First-principles data

| formula | space group | case | method | d_min(Ni–Se), q = +2 [Å] | d_min(Ni–Se), q = +1 [Å] |
|---|---|---|---|---|---|
| ordered Mg0.25Zn0.75Se | P-43m | nickel interstitial defect (Ni(i)), chemically ordered alloy | r2SCAN | 2.43 | 2.30 |